{"compound": "a 5-layer stack of WS2 in AbA BcB AbA BcB CaC stacking", "system": "sites lettered from the bottom, anions in capitals", "method": "HSE06 on r2SCAN+rVV10 geometries", "remark": "not checked against measurements", "computed E_g [eV]": 1.68}
{"compound": "antipolar orthorhombic (Pbca) HfO2 with Si on 9.38% of the cation sites", "system": "stress-free, one quasi-random Hf29Si3O64 cell", "method": "PBEsol", "remark": "not checked against measurements", "computed E_g (counting any defect levels) [eV]": 3.80}